First-principles data

polar orthorhombic HfO2 (space group 29) with a cation-site Ce fraction of 6.25%, (001)-oriented film at +2% epitaxial strain, biaxial, one Hf30Ce2O64 special quasirandom structure, uniform switching through the Pbcm phase, oxygen ions passing through the cation planes by r2SCAN (remark: the same calculation in r2SCAN+rVV10 missed its lab check; real films switch at far lower fields) -> forward intrinsic coercive field (maximum-slope estimate from the switching path) 17.3 MV/cm, homogeneous-switching coercive field from the path's steepest slope, backward 17.3 MV/cm
gadolinium-doped wurtzite Al0.83Sc0.17N (4.17% of cation sites), zero pressure, single Al38Sc8Gd2N48 SQS realization, uniform (no nucleation or domain walls) switching through the layered hexagonal structure by r2SCAN (remark: the same calculation in r2SCAN+rVV10 missed its lab check; real films switch at far lower fields) -> forward intrinsic coercive field (maximum-slope estimate from the switching path) 23.3 MV/cm, homogeneous-switching coercive field from the path's steepest slope, backward 23.2 MV/cm
polar orthorhombic ZrO2 (space group 29) with a cation-site Ce fraction of 6.25%, (111)-oriented film at 0% epitaxial strain, biaxial, one Zr30Ce2O64 special quasirandom structure, uniform switching through the Pbcm phase, oxygen ions passing through the cation planes by r²SCAN+rVV10 (remark: this method missed its lab check; real films switch at far lower fields) -> forward intrinsic coercive field (maximum-slope estimate from the switching path) 13.5 MV/cm, homogeneous-switching coercive field from the path's steepest slope, backward 13.5 MV/cm
scandium-doped wurtzite AlN (41.7% of cation sites), Al28Sc20N48 SQS (one configuration), (0001) film strained biaxially by 0%, homogeneous +P to -P or reverse switching through the layered hexagonal structure by LDA (remark: the same calculation in r2SCAN+rVV10 missed its lab check; real films switch at far lower fields) -> forward intrinsic coercive field (maximum-slope estimate from the switching path) 12.2 MV/cm, homogeneous-switching coercive field from the path's steepest slope, backward 12.4 MV/cm